Within a mean-field microkinetic model on r2SCAN+rVV10//rev-vdW-DF2 (worse than guessing on published processes), thermal ALD of Ru on Ru(10-11) from Ru(CH2CHCHCH2)(PhEt), then NH3 (doses: 10 Pa for 2 s then 100 Pa for 10 s, with 5 s purges, PhEt: ethylbenzene) (remark: this model missed its lab check; the precursor already loosens a ligand as it lands; the model has no sink for the precursor's carbon, so any that stays limits growth; no growth of Ru, with solid C favoured; that may be false, as this functional puts deposition too far uphill) is found to have a net Ru atom uptake per ALD cycle at 100 °C of 0.00 atoms/nm², a net Ru atom uptake per ALD cycle at 200 °C of 0.00 atoms/nm² and a net Ru atom uptake per ALD cycle at 300 °C of 0.00 atoms/nm².